| compound | symmetry | functional | result |
|---|---|---|---|
| HgCr(SeO<sub>4</sub>)<sub>2</sub> | No. 12 | r2SCAN shifted to the HSE06 gap | principal refractive index at 589 nm approximately along b* 1.59; refractive index at 589 nm in a direction 16° from the a axis 1.98; index of refraction at 589 nm for light polarized 8° from the c-axis 2.28 |
| AcCuPuO<sub>6</sub> | No. 5 | r2SCAN shifted to the HSE06 gap | n<sub>c</sub>(589 nm) 2.26; n<sub>b</sub>(589 nm) 2.49; index of refraction for 589 nm light polarized perpendicular to the bc-plane 2.53 |